According to DFT (LDA), Br substituting for S in Zr3N2S (P63/mmc) (1 in 6) (remark: doubtful: it includes the strain energy of another functional's geometry) has a substitutional energy of 1.98 eV.
According to TM, I substituting for Se (next to 3 Zr) in ZrPtSe2Te2 (P3m1) (1 in 8) (remark: doubtful: it includes the strain energy of another functional's geometry) has a substitutional energy of 0.36 eV.
According to SG4, the Al(Sn) defect (site 2 of 3) in trigonal AuCu2Sn3 (P-3m1) (1/18 substitution) (remark: doubtful: it includes the strain energy of another functional's geometry) has a substitutional energy of 0.05 eV.
According to DFT (r2SCAN), the Cr(Nb) defect in tetragonal HfNb2Mo (P4/mmm) (1/16 substitution) has a substitutional energy of 0.96 eV.
At the hybrid DFT (HSE06) level, Lu substituting for Ca in CaCdPH (P63mc) (1 in 8) (remark: doubtful: it includes the strain energy of another functional's geometry) shows a substitutional energy of 1.08 eV.
At the hybrid DFT (HSE06) level, the Sb(Te) defect (next to 2 Cd and 2 Hg) in monoclinic ordered Cd0.75Hg0.25Se0.5Te0.5 (Cm) (1/8 substitution) (remark: doubtful: it includes the strain energy of another functional's geometry) shows a substitutional energy of 1.60 eV.
According to DFT (PBEsol), the Sb(As) defect (next to 2 Ga and 2 In) in triclinic ordered In0.25Ga0.75P0.25As0.75 (P1) (1/12 substitution) has a substitutional energy of 0.73 eV.
According to SevenNet-l3i5 (machine-learned potential), Cl substituting for F (7-fold site) in SrAg6F8 (R-3) (1 in 24) has a substitutional energy of 1.22 eV.
At the DFT (LDA) level, I substituting for Se (next to 2 Ca and 4 La) in CaLa3Se4 (Cmmm) (1 in 16) (remark: doubtful: it includes the strain energy of another functional's geometry) shows a substitutional energy of 1.45 eV.
According to hybrid DFT (HSE06), the Ge(Si) defect in AlB2-type yttrium disilicide (1/16 substitution) (remark: doubtful: it includes the strain energy of another functional's geometry) has a substitutional energy of 0.17 eV.
According to MACE-MPA-0+D3(BJ) (machine-learned potential), Br substituting for Te (6-fold site) in As2Te3 (P-1) (1 in 21) has a substitutional energy of -0.61 eV.
At the r2SCAN+SOC level, the Ga(Nb) defect (4-fold site) in tetragonal Nb3Si2 (P4/mbm) (1/18 substitution) shows a substitutional energy of 1.18 eV.
According to hybrid DFT (HSE06), Au substituting for Ru in RuO2 (Pa-3) (1 in 16) has a substitutional energy of 4.32 eV.
According to hybrid DFT (HSE06), the Au(Pt) defect in rhombohedral Ca2RhPt3 (R-3m) (1/12 substitution) has a substitutional energy of 0.83 eV.
According to PET-OMAD-S (machine-learned potential), the In(Ge) defect in monoclinic GeSi5 (P2) (1/8 substitution) has a substitutional energy of 1.01 eV.
According to DFT (PBEsol), the Fe(Al) defect (site 1 of 3) in tetragonal Pd4NiAl5 (P4/mmm) (1/20 substitution) has a substitutional energy of 1.88 eV.
According to MACE-MPA-0 (machine-learned potential), O substituting for C in Zr3AlC2 MAX phase (P63/mmc) (1 in 12) has a substitutional energy of -3.30 eV.
According to hybrid DFT (HSE06), Cr substituting for In in chalcopyrite AgInSe2 (I-42d) (1 in 8) has a substitutional energy of 1.10 eV.
At the DFT (r2SCAN) level, the Sb(As) defect (site 2 of 3) in tetragonal Ga5Al2PAs6 (I-4m2) (1/12 substitution) shows a substitutional energy of 0.72 eV.
At the DFT (PBEsol) level, the Te(Br) defect in rhombohedral Sr2CuO2Br (R-3m) (1/4 substitution) shows a substitutional energy of 2.98 eV.
According to PET-OMat-S (machine-learned potential), the Cu(Ag) defect in hexagonal SrMg9Ag2 (P6/mmm) (1/12 substitution) has a substitutional energy of 0.29 eV.
According to PET-OMat-S (machine-learned potential), the Li(Co) defect (next to 3 B) in tau-Co23B6 (1/23 substitution) has a substitutional energy of 0.61 eV.
According to DFT (LDA), the Mg(Na) defect in monoclinic NaSeAsS (Cc) (1/8 substitution) (remark: doubtful: the cells may differ in a second way, such as a distortion that only some of them made, so their differences needn't come from the stated change) has a substitutional energy of -0.49 eV.
At the rVV10 level, the Sb(Se) defect (site 6 of 7) in monoclinic ordered Sn0.75Ge0.25S0.25Se1.75 (Cm) (1/21 substitution) shows a substitutional energy of 0.83 eV.